Computed values

PBE0-D3(BJ)//ωB97X-D3(BJ) gives the gas-phase dissociative electron attachment e⁻ + SiMe2(tBu) → SiMe2⁻ + tBu (remark: not checked against measurements) a reaction threshold energy from thermochemistry at 0 K of 1.78 eV.
unimolecular rate theory on ωB97M-V//PBE0-D3(BJ) predicts that gaseous cyclo[C(CH(CH3)2)CH2CH2CH(CH3)CH2CH] (10 Pa in 100 Pa N2) (remark: this method missed its lab check on main-group rates; faster routes may be missing) has a log10 of the upper limit to the total single-step unimolecular decomposition rate in s⁻¹ at 100 °C of -24.1, a log10 of the upper limit to the total single-step unimolecular decomposition rate in s⁻¹ at 200 °C of -15.1, a log10 of the upper limit to the total single-step unimolecular decomposition rate in s⁻¹ at 300 °C of -9.0, a log10 of the upper limit to the total single-step unimolecular decomposition rate in s⁻¹ at 400 °C of -4.8 and a temperature giving an upper bound of 0.01 s⁻¹ on the total first-order rate constant for one-step unimolecular decomposition of 490 °C.
PBEsol on r2SCAN geometries predicts that Sn on Ru's site in amorphous Ru50Ta50 (mean over sites) (remark: not checked against measurements; a learned potential made the glass; only 2 sites gave a value) has a substitution energy with bulk Sn and bulk Ru as reference states of 0.56 eV.
harmonic transition-state theory on RPBE//rev-vdW-DF2 gives the decomposition of surface-bound CH3CH(CH3)OH to surface-bound CH3C(CH3)OH and hydrogen adatom on W(110) a log10 of the forward rate constant in s⁻¹ at 200 °C of 1.4, a log10 of the forward rate constant in s⁻¹ at 300 °C of 3.3, a log10 of the forward rate constant in s⁻¹ at 400 °C of 4.6, a 300 °C reverse rate constant per site at unit coverages, log10(k/s⁻¹) of 3.8 and a log10 of the reactive sticking coefficient at 300 °C of -11.5.
PBEsol on r2SCAN+rVV10 geometries gives an unsupported 3-cation-layer HfO2 (111) slab cleaved from the monoclinic P21/c phase (4 H2O adsorbed on each surface per 49 Å² cell) (remark: not checked against measurements; sensitive to the arrangement of H) an abs. face-to-face vacuum-level offset of 0.00 eV.
rev-vdW-DF2 predicts that AlMeCl2 adsorbed on bare Ir(111) (coverage 0.98 per nm², intact) has a shortest bond length between an Al atom of the adsorbate and an Ir atom of the surface of 2.45 angstrom.
rev-vdW-DF2 gives the band of the Hf-O stretch of OH bonded to Hf (mixed with the Zr-O stretch of O bonded to Hf and Zr; one mode per cell) at the reacting site after the step Hf-O-H* + ZrCl4 → Hf-O-ZrCl3* + HCl (earlier: HfCl4 binds at O-H and loses Cl as HCl, then H2O replaces the grafted group's Cl with OH, releasing HCl (three times)) on α-cristobalite SiO2(101) with 4.9 single silanols per nm² (1.6 nm² cell) (remark: such values missed their lab check in r2SCAN+rVV10; the product may have lower forms) a harmonic vibrational wavenumber ν̃ of 623 1/cm.
HSE06 on r2SCAN geometries predicts that a Ga atom (bonded to 4 O; 3.81 Å from the defect) (the lower in coupling of 2 such) at interstitial H (charge -1; as H on metal; nearest metals Zn at 1.6 Å, Zn at 1.7 Å, Zn at 2.9 Å, Ga at 3.2 Å and In at 3.5 Å) in non-crystalline In–Ga–Zn oxide with [In]:[Ga]:[Zn] = 1:1:4 (remark: such values missed their lab check; a learned potential made the glass; usually not the lowest form at this charge; includes a lasting rearrangement of the glass) has a C_Q (e²qQ/h) of ⁷¹Ga of -19.7 MHz.
harmonic transition-state theory on RPBE//rev-vdW-DF2 predicts that the reaction AlH2(hfac)* → AlH(hfac)* + H* on Al-terminated θ-CuAl2(001) (hfac: hexafluoroacetylacetonate) has a log10 of the forward rate constant in s⁻¹ at 200 °C of 7.6, a log10 of the forward rate constant in s⁻¹ at 300 °C of 8.6, a log10 of the forward rate constant in s⁻¹ at 400 °C of 9.3, a 300 °C reverse rate constant per site at unit coverages, log10(k/s⁻¹) of 7.0 and a log10 of the reactive sticking coefficient at 300 °C of -1.5.
PBEsol gives perovskite-phase SrTiO3 ((111) film clamped to the lattice of SrIrO3, space group Cc, pseudocubic axes a ≤ b ≤ c) (remark: the same calculation in PBEsol on the r2SCAN+rVV10 structure missed its lab check; its symmetry isn't settled) an ion-clamped dielectric constant in the a direction of 5.99, a high-frequency dielectric constant along b of 6.06 and a high-frequency dielectric constant along c of 6.06.
HSE06 on r2SCAN geometries predicts that a Ga atom (bonded to 5 O; 2.77 Å from the defect) at interstitial H (charge -1; as H on metal; nearest metals In at 1.8 Å, In at 1.9 Å, Ga at 2.8 Å, Ga at 3.0 Å and Ga at 3.7 Å) in amorphous In-Ga oxide (In:Ga = 3:1) (remark: such values missed their lab check; a learned potential made the glass; usually not the lowest form at this charge) has a C_Q (e²qQ/h) of ⁷¹Ga of 17.3 MHz.
B2GP-PLYP-D3(BJ)//ωB97X-D3(BJ) predicts that the gas-phase dissociative electron attachment e⁻ + GeMeCl2 → GeCl2⁻ + CH3 (remark: not checked against measurements) has a reaction threshold energy from thermochemistry at 0 K of -0.18 eV.
r2SCAN on r2SCAN+rVV10 geometries gives one H2 molecule in glassy TiSi2O6 (bottleneck geometry for a single cell: centre to nearest atom of the empty glass 2.05 Å, ring composition 3 Ti, 4 Si and 7 O, shortest guest–glass separation H···O 2.15 Å) (remark: not checked against measurements; a learned potential made the glass) an E_a for permeation (highest transition state on the easiest route through the glass vs. the free gas) of 0.44 eV and a bottleneck energy of the easiest diffusion path through the glass, relative to the most stable site of 0.50 eV.
RPBE on r2SCAN geometries predicts that Au in solid solution in ditantalum nitride (Ta2N) (P-31m) (element-rich limits at μ_i = μ_i(pure element) or where a vacancy formation energy reaches zero, other compounds neglected) (remark: the same calculation in r2SCAN missed its lab check) has an activation energy for Ta-vacancy-mediated diffusion at equilibrium under Ta-rich conditions, referenced to the most stable site of 5.47 eV and an equilibrium activation energy for diffusion by the Ta vacancy mechanism, relative to its most stable site (N-rich limit) of 4.29 eV.
HSE06-D3(BJ)//r2SCAN+rVV10 predicts that the etch step *ZnCl + HCl(g) → *ZnCl-Cl + H (on 1 O) (HCl splitting its H-Cl bond; once the site has reacted with 1 HCl) on amorphous InGaZnO4 with no adsorbates or capping groups (at a site with one Zn that starts bonded to O at 1.96, O at 1.97, O at 2.05 and Cl at 2.30 Å, 1.16 nm² cell) (remark: not checked against measurements; a barrierless path may exist; one patch of a glass that a learned potential made; the reference surface relaxed to a lower form) has an E_act (adsorbed reactants → TS) of 0.12 eV, a barrier height relative to the separated reactants of -0.31 eV and a back-reaction barrier of 0.67 eV.
HSE06-D3(BJ)//r2SCAN+rVV10 predicts that the reaction PCl3 → PCl2* + Cl* on bare Si(100), with buckled dimers (p(2×2)) (1.18 nm² cell) (remark: not checked against measurements) has an energy of the adsorbed products relative to the separated reactants of -3.40 eV.
transition-state theory on r2SCAN+rVV10 gives Mo(CO)6 adsorbed on a full inhibitor layer of butylphosphonic acid (bound by BuPO3H2 + OH* → PC4H10O3* + H2O; 5.4 per nm²) on a-Al2O3 (7.2 OH/nm²) (cell footprint 1.11 nm², gas pressure set to 10 Pa) (remark: not checked against measurements; one patch of a glass that a learned potential made; the reference layer relaxed to a lower form; the slab has a lower form; with estimated vibrations) a log10 θ_mol,eq (fractional, non-reactive) at 250 °C of -8.8.
ωB97M-V/SMD//B3LYP-D4 predicts that the aqueous cleavage of the Si-Cl bond of Si(SiH3)3-Cl (a cluster model of silicon after a halogen's etch) by water (helped by NH3) (3 further explicit waters, etchant at 1 mol/L, associative path) (remark: this method missed its lab check; rough, as its top isn't a saddle) has an electronic part (gas phase) of the Gibbs activation barrier at 25 °C of -39.9 kJ mol⁻¹, a continuum solvation component of the Gibbs free energy barrier at 25 °C of 9.5 kJ mol⁻¹, a ZPE part of the Gibbs barrier (25 °C) of 6.3 kJ mol⁻¹, a ΔH_therm contribution to ΔG‡(25 °C) of 1.1 kJ mol⁻¹ and a contribution of the entropy of activation to ΔG‡ at 25 °C (−TΔS‡) of 52.4 kJ mol⁻¹.
HISS predicts that an O vacancy near the interface of amorphous HfO2 on amorphous In2O3 (2.0 Å into the amorphous HfO2 from interface 1, total charge 0, reaction: the O vacancy + H2 → 2 H on its cations) (remark: one path at one site in one model; the H2 is bound to the site; not checked against measurements) has a final-state energy relative to the isolated neutral site and gas-phase H2 of -0.19 eV.
HSE06 predicts that a near-interface N dangling bond back-bonded to two Si for Si4O5N2 on Si(001) (4.6 Å into the amorphous Si4O5N2 from interface 2, total charge 0, reaction: N-H → bare N + H on a nearby anion) (remark: one path at one site in one model; not checked against measurements) has an activation energy of the forward reaction of 2.73 eV, a back-reaction barrier, E_b,rev of 0.54 eV and a reaction energy, ΔE of 2.19 eV.
LAK on r2SCAN geometries gives a Ga atom (bonded to 4 O; 3.20 Å from the defect) at interstitial H (charge -1; as H on metal; nearest metals Ga at 1.5 Å, In at 3.0 Å, In at 3.0 Å, Ga at 3.1 Å and Ga at 3.2 Å) in a-InGaO (In:Ga = 1:2) (remark: such values missed their lab check; a learned potential made the glass; usually not the lowest form at this charge) a C_Q (e²qQ/h) of ⁷¹Ga of 15.3 MHz.
rev-vdW-DF2//r2SCAN+rVV10 gives tricarbonyl(2,3-dimethylbutadiene)ruthenium adsorbed on a full inhibitor layer of 3-hexyne (bound by hexyne → C6H9* + ½ H2; 2.8 per nm²) on bare TiN(100) slab (surface cell area 1.78 nm²) (remark: not checked against measurements; its electronic state is in doubt) a molecular ΔE_ads (negative for binding) of -0.44 eV.
HSE06 ΔSCF on r2SCAN geometries predicts that the C_N–Al_Si center in beta-silicon nitride (charge 0, on the N site with 3 Si at 1.73 Å, atom: N with 2 Si at 1.66 to 1.68 Å and 1 Al at 1.82 Å, 1.8 Å from the defect) (remark: such values missed their lab check) has a N 1s XPS chemical shift vs. the equivalent site in the defect-free crystal of -1.00 eV and a N 1s core-level shift with respect to the site-averaged pristine bulk value of -0.90 eV.
ωB97X-D3(BJ) predicts that the gas-phase formation of MoOCl2I and HCl from MoOCl3 and HI by protonolysis has a ΔS‡(298 K, 1 bar) relative to separated reactants on the doublet surface of -156.3 J/(mol K) and a ZPVE term in the enthalpy barrier for the doublet channel with respect to infinitely separated reactants of -0.1 kJ mol⁻¹.